HSE06 on r2SCAN geometries gives an O atom (bonded to 4 In at 2.18 to 2.28 Å) (the higher in coupling of 2 such) in non-crystalline In2O3 (defect-free, melt-quenched sample 5) (remark: such values missed their lab check; a learned potential made the glass; the sign means little, as η is near 1) a C_Q(¹⁷O) of -2.60 MHz. HSE06 on r2SCAN geometries gives an O atom (bonded to 1 In and 3 Zn; 3.21 Å from the defect) at an O vacancy holding two H (charge +2; as one H on metal and a hydroxyl; the missing O was bonded to 4 Zn; nearest metals Zn at 1.9 Å, Zn at 2.0 Å, Zn at 2.2 Å, Zn at 2.4 Å and Zn at 2.7 Å) in indium zinc oxide (amorphous, 1 In per 5 Zn) (remark: such values missed their lab check; a learned potential made the glass) a C_Q(¹⁷O) of -1.89 MHz. HSE06 on r2SCAN geometries predicts that an O atom (bonded to 1 Ga and 2 Zn at 1.83 to 1.96 Å) in gallium zinc oxide (amorphous, 1 Ga per 2 Zn) (defect-free, melt-quenched sample 3) (remark: such values missed their lab check; a learned potential made the glass) has a C_Q(¹⁷O) of 4.55 MHz. LAK on r2SCAN geometries predicts that an O atom (bonded to 2 Ga and 2 Zn; 2.77 Å from the defect) at an O vacancy holding one H (charge +1; as H on metal; the missing O was bonded to 1 Ga and 3 Zn; nearest metals Zn at 2.0 Å, Zn at 2.0 Å, Ga at 2.1 Å, Zn at 2.1 Å and Ga at 3.2 Å) in gallium zinc oxide (amorphous, 1 Ga per 1 Zn) (remark: such values missed their lab check; a learned potential made the glass) has a C_Q(¹⁷O) of 1.96 MHz. r2SCAN meta-GGA gives an O atom (bonded to 2 In, 1 Ga and 1 Zn at 1.83 to 2.23 Å) in non-crystalline In–Ga–Zn oxide with [In]:[Ga]:[Zn] = 3:2:1 (defect-free, melt-quenched sample 7) (remark: such values missed their lab check; a learned potential made the glass; the sign means little, as η is near 1) a C_Q(¹⁷O) of 2.23 MHz and a η (EFG) of 0.98. LAK on r2SCAN geometries predicts that an O atom (bonded to 3 In and 1 Ga; to 2 In and 1 Ga without the defect; 2.60 Å from the defect) at interstitial H (charge -1; as H on metal; nearest metals In at 1.9 Å, In at 2.0 Å, Ga at 3.2 Å, Ga at 3.2 Å and In at 3.5 Å) in indium gallium oxide (amorphous, 1 In per 2 Ga) (remark: such values missed their lab check; a learned potential made the glass; usually not the lowest form at this charge; includes a lasting rearrangement of the glass) has a C_Q(¹⁷O) of 1.80 MHz. HSE06 on r2SCAN geometries predicts that an O atom (bonded to 1 In, 1 Ga and 2 Zn; 2.45 Å from the defect) at interstitial H (charge +1; as a hydroxyl; nearest metals In at 2.6 Å, In at 2.6 Å, In at 2.6 Å, Zn at 2.7 Å and Zn at 3.0 Å) in InGaZnO4 (amorphous, quench rate = 3 K/ps) (remark: such values missed their lab check; a learned potential made the glass) has a C_Q(¹⁷O) of 4.55 MHz. HSE06 on r2SCAN geometries predicts that an O atom (bonded to 3 Ga at 1.86 to 1.87 Å) in amorphous In-Ga-Zn oxide (In:Ga:Zn = 1:4:1) (defect-free, quenched sample 5) (remark: such values missed their lab check; a learned potential made the glass) has a C_Q(¹⁷O) of 6.24 MHz. HSE06 on r2SCAN geometries predicts that an O atom (bonded to 2 Ga and 1 Zn; 2.86 Å from the defect) at an O vacancy (charge 0; the missing O was bonded to 2 Ga and 1 Zn; nearest metals Ga at 1.5 Å, Ga at 1.6 Å, Zn at 1.9 Å, Ga at 3.5 Å and Zn at 3.5 Å) in non-crystalline In–Ga–Zn oxide with [In]:[Ga]:[Zn] = 1:3:2 (remark: such values missed their lab check; a learned potential made the glass) has a C_Q(¹⁷O) of 3.98 MHz. LAK on r2SCAN geometries predicts that an O atom (bonded to 1 In and 2 Zn; 3.64 Å from the defect) at interstitial H (charge -1; as a hydroxyl; nearest metals Zn at 2.4 Å, In at 2.6 Å, Ga at 2.6 Å, In at 2.7 Å and In at 2.9 Å) in non-crystalline In–Ga–Zn oxide with [In]:[Ga]:[Zn] = 3:1:1 (remark: such values missed their lab check; a learned potential made the glass; metals trap two of the electrons, and in HSE06 such forms are almost never as stable as charge +1; includes a lasting rearrangement of the glass) has a C_Q(¹⁷O) of 3.57 MHz. HSE06 on r2SCAN geometries gives an O atom (bonded to 3 Ga at 1.89 to 1.90 Å) in non-crystalline In–Ga–Zn oxide with [In]:[Ga]:[Zn] = 1:3:6 (defect-free, melt-quenched sample 7) (remark: such values missed their lab check; a learned potential made the glass) a C_Q(¹⁷O) of 6.31 MHz. LAK on r2SCAN geometries predicts that an O atom (bonded to 1 Ga and 3 Zn; to 1 Ga and 2 Zn without the defect; 3.11 Å from the defect) at an O vacancy holding one H (charge +1; as H on metal; the missing O was bonded to 1 In and 2 Zn; nearest metals Zn at 1.7 Å, Zn at 1.7 Å, Zn at 2.8 Å, In at 3.0 Å and In at 3.3 Å) in amorphous In-Ga-Zn oxide (In:Ga:Zn = 1:1:4) (remark: such values missed their lab check; a learned potential made the glass; includes a lasting rearrangement of the glass; the sign means little, as η is near 1) has a C_Q(¹⁷O) of 2.11 MHz. LAK on r2SCAN geometries predicts that an O atom (bonded to 2 Ga and 1 Zn; 3.51 Å from the defect) at interstitial H (charge +1; as a hydroxyl; nearest metals Ga at 2.4 Å, Ga at 2.6 Å, Zn at 2.6 Å, Ga at 2.6 Å and Zn at 3.2 Å) in gallium zinc oxide (amorphous, 2 Ga per 1 Zn) (remark: such values missed their lab check; a learned potential made the glass) has a C_Q(¹⁷O) of 3.10 MHz. HSE06 on r2SCAN geometries gives an O atom (bonded to 1 In and 2 Ga; 3.28 Å from the defect) at an O vacancy with two H 4.2 and 7.2 Å away (charge +2; as one H on metal and a hydroxyl; the missing O was bonded to 3 Ga; the metals nearest to the vacant site are Ga at 1.9 Å, Ga at 2.2 Å, Ga at 2.3 Å, Ga at 3.0 Å and Ga at 3.0 Å) in indium gallium oxide (amorphous, 1 In per 5 Ga) (remark: such values missed their lab check; a learned potential made the glass) a C_Q(¹⁷O) of 5.42 MHz. r2SCAN meta-GGA gives an O atom (bonded to 1 In, 1 Ga and 2 Zn; 3.07 Å from the defect) at an O vacancy (charge 0; the missing O was bonded to 2 Ga and 1 Zn; nearest metals Ga at 1.6 Å, Ga at 1.7 Å, Zn at 2.7 Å, Ga at 3.4 Å and Zn at 3.5 Å) in non-crystalline In–Ga–Zn oxide with [In]:[Ga]:[Zn] = 2:3:1 (remark: such values missed their lab check; a learned potential made the glass) a C_Q(¹⁷O) of 1.80 MHz and a η (EFG) of 0.59. r2SCAN meta-GGA predicts that an O atom (bonded to 1 In, 1 Ga and 1 Zn; 2.90 Å from the defect) at an O vacancy with one H 3.9 Å away (charge -1; as H on metal; the missing O was bonded to 2 Ga and 1 Zn; the metals nearest to the vacant site are Ga at 1.3 Å, Ga at 2.1 Å, In at 2.1 Å, Ga at 3.3 Å and Ga at 3.4 Å) in non-crystalline In–Ga–Zn oxide with [In]:[Ga]:[Zn] = 1:2:1 (remark: such values missed their lab check; a learned potential made the glass; metals trap two of the electrons, and in HSE06 such forms are almost never as stable as charge +1) has a C_Q(¹⁷O) of 5.65 MHz and a η (EFG) of 0.47. LAK on r2SCAN geometries gives an O atom (bonded to 4 In; 2.98 Å from the defect) at an O vacancy holding one H (charge -1; as H on metal; the missing O was bonded to 4 In; nearest metals In at 2.0 Å, In at 2.2 Å, In at 2.3 Å, In at 2.4 Å and Zn at 3.3 Å) in indium zinc oxide (amorphous, 5 In per 1 Zn) (remark: such values missed their lab check; a learned potential made the glass; it may ionize in a larger cell; metals trap two of the electrons, and in HSE06 such forms are almost never as stable as charge +1) a C_Q(¹⁷O) of -3.01 MHz. r2SCAN meta-GGA predicts that an O atom (bonded to 4 In; 3.43 Å from the defect) at an O vacancy (charge 0; the missing O was bonded to 4 In; nearest metals In at 1.8 Å, In at 1.9 Å, In at 2.4 Å, In at 2.5 Å and Ga at 3.5 Å) in indium gallium oxide (amorphous, 2 In per 1 Ga) (remark: such values missed their lab check; a learned potential made the glass) has a C_Q(¹⁷O) of 3.04 MHz and a η (EFG) of 0.37. r2SCAN meta-GGA gives an O atom (bonded to 3 In; 3.33 Å from the defect) at interstitial H (charge -1; as H on metal; nearest metals In at 1.8 Å, In at 2.1 Å, In at 2.8 Å, In at 2.9 Å and In at 3.5 Å) in indium gallium oxide (amorphous, 3 In per 1 Ga) (remark: such values missed their lab check; a learned potential made the glass; usually not the lowest form at this charge) a C_Q(¹⁷O) of 4.83 MHz and a η (EFG) of 0.66. HSE06 on r2SCAN geometries predicts that an O atom (bonded to 4 Zn at 1.92 to 2.04 Å) in gallium zinc oxide (amorphous, 1 Ga per 5 Zn) (defect-free, melt-quenched sample 5) (remark: such values missed their lab check; a learned potential made the glass) has a C_Q(¹⁷O) of 3.01 MHz. LAK on r2SCAN geometries gives an O atom (bonded to 4 Zn; 3.51 Å from the defect) at an O vacancy holding one H (charge -1; as H on metal; the missing O was bonded to 1 In and 3 Zn; nearest metals In at 1.5 Å, Zn at 1.8 Å, Zn at 1.9 Å, Zn at 2.2 Å and In at 3.3 Å) in indium zinc oxide (amorphous, 1 In per 3 Zn) (remark: such values missed their lab check; a learned potential made the glass; it may ionize in a larger cell; metals trap two of the electrons, and in HSE06 such forms are almost never as stable as charge +1) a C_Q(¹⁷O) of 1.20 MHz. r2SCAN meta-GGA gives an O atom (bonded to 1 In and 3 Zn at 1.98 to 2.08 Å) in amorphous In-Zn oxide (In:Zn = 1:2) (defect-free, quenched sample 6) (remark: such values missed their lab check; a learned potential made the glass) a C_Q(¹⁷O) of -3.28 MHz and a η (EFG) of 0.55. HSE06 on r2SCAN geometries predicts that an O atom (bonded to 2 In and 2 Zn; 3.34 Å from the defect) at interstitial H (charge -1; as H on metal; nearest metals In at 2.0 Å, In at 2.1 Å, In at 2.8 Å, In at 3.0 Å and Zn at 3.0 Å) in indium zinc oxide (amorphous, 2 In per 1 Zn) (remark: such values missed their lab check; a learned potential made the glass; usually not the lowest form at this charge; includes a lasting rearrangement of the glass) has a C_Q(¹⁷O) of 1.83 MHz. r2SCAN meta-GGA gives an O atom (bonded to 1 Ga and 2 Zn; 3.14 Å from the defect) at an O vacancy with one H 2.1 Å away (charge -1; as H on metal; the missing O was bonded to 1 Ga and 3 Zn; the metals nearest to the vacant site are Ga at 1.5 Å, Zn at 1.7 Å, Zn at 1.8 Å, Zn at 2.0 Å and Zn at 3.3 Å) in amorphous In-Ga-Zn oxide (In:Ga:Zn = 1:1:2) (remark: such values missed their lab check; a learned potential made the glass; it may ionize in a larger cell; metals trap two of the electrons, and in HSE06 such forms are almost never as stable as charge +1) a C_Q(¹⁷O) of 4.88 MHz and a η (EFG) of 0.41. r2SCAN meta-GGA predicts that an O atom (bonded to 3 In and 1 Ga; 2.79 Å from the defect) at interstitial H (charge -1; as H on metal; nearest metals In at 1.8 Å, Ga at 2.3 Å, In at 2.9 Å, In at 2.9 Å and In at 3.7 Å) in non-crystalline In–Ga–Zn oxide with [In]:[Ga]:[Zn] = 10:1:1 (remark: such values missed their lab check; a learned potential made the glass; usually not the lowest form at this charge) has a C_Q(¹⁷O) of 5.20 MHz and a η (EFG) of 0.14. LAK on r2SCAN geometries predicts that an O atom (bonded to 3 Ga; 3.58 Å from the defect) at interstitial H (charge -1; as a hydroxyl; nearest metals Ga at 2.5 Å, Ga at 2.6 Å, Ga at 2.9 Å, Ga at 3.2 Å and Ga at 3.2 Å) in amorphous Ga2O3 (remark: such values missed their lab check; a learned potential made the glass; it may ionize in a larger cell; metals trap two of the electrons) has a C_Q(¹⁷O) of 3.72 MHz. LAK on r2SCAN geometries predicts that an O atom (bonded to 1 In and 2 Ga; 3.95 Å from the defect) at interstitial H (charge +1; as a hydroxyl; nearest metals In at 2.5 Å, Ga at 2.5 Å, Ga at 2.7 Å, Ga at 3.1 Å and Ga at 3.1 Å) in indium gallium oxide (amorphous, 1 In per 1 Ga) (remark: such values missed their lab check; a learned potential made the glass; includes a lasting rearrangement of the glass) has a C_Q(¹⁷O) of 4.68 MHz. r2SCAN meta-GGA predicts that an O atom (bonded to 1 Ga and 3 Zn; 3.16 Å from the defect) at an O vacancy holding one H (charge +1; as H on metal; the missing O was bonded to 1 In and 2 Zn; nearest metals Zn at 1.8 Å, In at 2.0 Å, Zn at 2.6 Å, Zn at 3.4 Å and Zn at 3.4 Å) in amorphous In-Ga-Zn oxide (In:Ga:Zn = 2:1:3) (remark: such values missed their lab check; a learned potential made the glass) has a C_Q(¹⁷O) of -2.70 MHz and a η (EFG) of 0.56. r2SCAN meta-GGA predicts that an O atom (bonded to 2 In and 2 Zn at 1.99 to 2.20 Å) in indium zinc oxide (amorphous, 1 In per 1 Zn) (defect-free, melt-quenched sample 6) (remark: such values missed their lab check; a learned potential made the glass) has a C_Q(¹⁷O) of 1.80 MHz and a η (EFG) of 0.58. HSE06 on r2SCAN geometries gives an O atom (bonded to 3 Ga; 2.51 Å from the defect) at an O vacancy with one H 2.8 Å away (charge -1; as H on metal; the missing O was bonded to 3 Ga; the metals nearest to the vacant site are Ga at 1.5 Å, Ga at 1.6 Å, Ga at 2.3 Å, Ga at 2.9 Å and Ga at 3.1 Å) in gallium zinc oxide (amorphous, 5 Ga per 1 Zn) (remark: such values missed their lab check; a learned potential made the glass; metals trap two of the electrons; the sign means little, as η is near 1) a C_Q(¹⁷O) of 5.33 MHz. r2SCAN meta-GGA predicts that an O atom (bonded to 2 In and 1 Zn; 2.95 Å from the defect) at an O vacancy (charge +2; the missing O was bonded to 2 In, 1 Ga and 1 Zn; nearest metals Zn at 2.0 Å, Ga at 2.5 Å, In at 2.6 Å, In at 2.7 Å and Ga at 2.8 Å) in amorphous In-Ga-Zn oxide (In:Ga:Zn = 2:1:2) (remark: such values missed their lab check; a learned potential made the glass) has a C_Q(¹⁷O) of 5.47 MHz and a η (EFG) of 0.64.